First-principles data

r2SCAN run on amorphous Ga-Zn oxide (Ga:Zn = 1:1), O atom (bonded to 3 Ga; 3.65 Å from the defect) at interstitial H (charge +1; as a hydroxyl; nearest metals Zn at 2.3 Å, Ga at 2.3 Å, Zn at 2.4 Å, Ga at 2.6 Å and Ga at 2.6 Å) (remark: not checked against measurements; a learned potential made the glass; without the cell's charged background, about 0.2 eV higher per unit of positive charge; with the core hole its sign may differ) finished: initial-state O 1s binding-energy shift (relative to its element's mean in the defect-free film) = 0.51 eV, initial-state O 1s binding-energy shift (relative to the same atom without the defect) = 0.11 eV